When a top Ti atom (originally bonded to 5 O) carrying 3 dmae (the surface has 3 H on its O atoms; dmae = 2-dimethylaminoethoxide) on bare (110) surface of rutile TiO2 (1.15 nm² supercell) is calculated with r2SCAN+rVV10 (remark: a state may be metastable; crowded by its periodic images; sensitive to the slab's thickness), the Bader charge of the Ti atom is 2.31 e, the total Bader charge of the ligands is -1.53 e, the outward displacement of the Ti atom is 2.18 Å, the length of the Ti atom's shortest bond to the surface is 1.98 Å and the number of the Ti atom's remaining bonds to the surface is 3.